| Compound | Space group | Case | Method | Result |
|---|---|---|---|---|
| PbAgLiSiS4 | I-4 | - | HSE06+D3 | formation enthalpy -0.81 eV/atom |
| CdSbAs | I212121 | temperature: 600, bands: hse06, carriers: electrons, doping: 19 | perturbation theory (r²SCAN) | electronic dielectric constant supplied to AMSET 15.4 |
| Bi2OSe2 | P4/nmm | - | r²SCAN+rVV10 | sliding barrier ΔE_slide 14.64 meV/Å²; sliding barrier ΔE_slide (larger value if there are two inequivalent gaps) 14.64 meV/Å² |
| (103)-oriented Pd3SeS2 surface | P42/mmc | - | r²SCAN+rVV10 | surface energy σ 0.83 J/m² |
| SnAlAsO6 | P312 | - | TASK | calculated TASK band gap indirectness (E_dir − Eg) 0.05 eV |
| LiNaK4P18 | P1 | - | r2SCAN | mean atomic volume 26.3 Å³/atom |
| MgHf3S6 | C2/m | wavelength: 633, thickness: 10 | r²SCAN+rVV10 | polarization-dependent reflectance difference (633 nm) 14 points |
| TiZr2S3Cl3 | P-1 | - | r²SCAN+rVV10 | G 26 GPa; Young's modulus E 63 GPa |